Simulation summary

r2SCAN run on SnSiSSe in SnS-type monolayer form, Si and Se up, Sn and S down, relaxed from a polar start (remark: not checked against measurements; another form is lower than the polar one) finished: computed Eg = 1.25 eV
LDA run on PbTiO3 with the perovskite structure, (111) film at -2% biaxial strain, space group Cm, pseudocubic axes a ≤ b ≤ c (remark: the same calculation in r2SCAN+rVV10 missed its lab check; functionals give different space groups; the cell is polar, so this may be a frozen ferroelectric's response; one mode may be slightly unstable; r2SCAN+rVV10 missed a lab check of how strain shifts anatase's soft mode) finished: frequency of the soft mode polarized along a = 66 cm^-1, soft-mode wavenumber along b = 66 cm^-1, soft-mode frequency along the c axis = 66 cm^-1, soft-mode fraction of the ionic dielectric constant along a = 0.24, b-axis soft-mode contribution normalized to the b-axis ionic dielectric constant = 0.24, soft-mode share of the c-axis lattice permittivity = 0.79
r2SCAN run on monoclinic hafnia (P21/c), pair made of Nb on the Hf site and Si on the Hf site (Nb_Hf–Si_Hf), in its lowest form at each charge (remark: not checked against measurements) finished: algebraically smallest eigenvalue of Pij, the elastic dipole tensor, in the +1 charge state with EF at the valence-band edge (positive if the crystal expands) = -20.4 eV, intermediate principal value of the elastic dipole tensor (positive = expansive) for charge state +1, Fermi level at the VBM = -3.0 eV, largest eigenvalue of the defect force-dipole tensor at charge +1, with the Fermi level at the valence band edge (positive when the defect expands the lattice) = 0.6 eV
r2SCAN+rVV10//rev-vdW-DF2 run on dissociation of adsorbed HCHO into adsorbed HCO and H on Cl-precovered Ir(111) (7.8 Cl atoms per nm²), 1.03 nm² cell (remark: the same calculation in rev-vdW-DF2 missed its lab check on clean surfaces' barriers; the layer rearranges into a higher form than its reference, and a lower one may exist; the search may have missed a lower arrangement of the layer; the clean surface's value is doubtful) finished: transition-state energy relative to that on the clean surface, both referenced to the gas phase = 0.95 eV